ωB97X-D3(BJ) run on entrance-channel complex of the gas-phase Nb(CH3)3Cl2 + AlH3 → NbH(CH3)2Cl2 + AlH2(CH3) exchange reaction, singlet spin state finished: ΔS with respect to the free reactants at 298 K and 1 bar = -158.9 J/(mol K), Nb···Al separation in the additional bonding contact between the reactants = 3.10 Å, Mayer bond order of the additional Nb–Al bond between the two reactants = 0.24, Cl···Al separation in the additional bonding contact between the reactants = 2.22 Å, Mayer bond order of the additional Cl–Al bond between the two reactants = 0.70, total Hirshfeld charge of the reactant 1 fragment = 0.10 e
ωB97X-D3(BJ) run on gas-phase complex formed between WCl5 and (CH3)3CNH2 before protolysis releases HCl and leaves W((CH3)3CNH)Cl4, S = 1/2 finished: ΔS with respect to the free reactants at 298 K and 1 bar = -186.2 J/(mol K), total Hirshfeld charge of the reactant 1 fragment = -0.24 e, total spin population on the atoms of the first reactant = 0.98
ωB97X-D3(BJ) run on the reactant complex of the gas-phase reaction Hf(CH3O)3Cp + Si(OH)(CH3)(OSiH3)2 → Hf(OSi(CH3)(OSiH3)2)(CH3O)2Cp + CH3OH, singlet; second reactant: a molecular model of a silanol beside a methyl; surface modeled: a low-k organosilicate finished: ΔS with respect to the free reactants at 298 K and 1 bar = -257.5 J/(mol K), total Hirshfeld charge of the reactant 1 fragment = -0.03 e
ωB97X-D3(BJ) run on the product complex of the gas-phase reaction Si(CH3)3(N(CH3)2) + HOSiH2OSiH2OH → Si(CH3)3(OSiH2OSiH2OH) + HN(CH3)2, singlet; path: proton relay through the neighboring OH; second reactant: a molecular model of a pair of neighbouring silanols; surface modeled: silica finished: ΔS with respect to the free reactants at 298 K and 1 bar = -190.8 J/(mol K), total Hirshfeld charge of the reactant 1 fragment = 0.25 e
ωB97X-D3(BJ) run on intermediate in the gas-phase ligand metathesis TaF5 + Al(C2H5)3 → Ta(C2H5)F4 + Al(C2H5)2F, 2S+1 = 1, both reactant-side and product-side bonds present finished: ΔS with respect to the free reactants at 298 K and 1 bar = -192.8 J/(mol K), total Hirshfeld charge of the reactant 1 fragment = -0.10 e
ωB97X-D3(BJ) run on reactant complex of the gas-phase reaction MoCp2 + Si(NH2)4 → MoH(NHSi(NH2)3)Cp2, triplet; second reactant: a molecular model of an amino group; surface modeled: silicon nitride finished: ΔS with respect to the free reactants at 298 K and 1 bar = -145.9 J/(mol K), total Hirshfeld charge of the reactant 1 fragment = 0.01 e, total spin population on the atoms of the first reactant = 1.98
ωB97X-D3(BJ) run on reactant complex (RC) for MoCl5 + Si(O)(OSiH3)2 → Mo(OSiCl(OSiH3)2)Cl4 (gas phase), doublet; second reactant: a molecular model of a silanone, which is an Si=O; surface modeled: silica finished: ΔS with respect to the free reactants at 298 K and 1 bar = -184.9 J/(mol K), total Hirshfeld charge of the reactant 1 fragment = 0.38 e, total spin population on the atoms of the first reactant = 1.01
ωB97X-D3(BJ) run on the reactant complex of the gas-phase protolysis TiI4 + (CH3)2NNH2 → Ti(CH3N(CH3)NH)I3 + HI, singlet finished: ΔS with respect to the free reactants at 298 K and 1 bar = -177.8 J/(mol K), total Hirshfeld charge of the reactant 1 fragment = -0.41 e
ωB97X-D3(BJ) run on intermediate in the gas-phase ligand metathesis Rh(CH2CHCH2)3 + AlCl3 → Rh(CH2CHCH2)2Cl + Al(CH2CHCH2)Cl2, 2S+1 = 1, both reactant-side and product-side bonds present finished: ΔS with respect to the free reactants at 298 K and 1 bar = -177.8 J/(mol K), total Hirshfeld charge of the reactant 1 fragment = 0.33 e
ωB97X-D3(BJ) run on an intermediate of the gas-phase silylation Rh(acac)(cod) + SiH4 → Rh(SiH3)(cod) + Hacac, singlet, whose only reacting bonds are the old Rh-O and the new Rh-Si; Hacac: acetylacetone (enol), acac: acetylacetonate, cod: 1,5-cyclooctadiene finished: ΔS with respect to the free reactants at 298 K and 1 bar = -138.2 J/(mol K), Rh···H separation in the additional bonding contact between the reactants = 1.56 Å, Mayer bond order of the additional Rh–H bond between the two reactants = 0.76, total Hirshfeld charge of the reactant 1 fragment = 0.19 e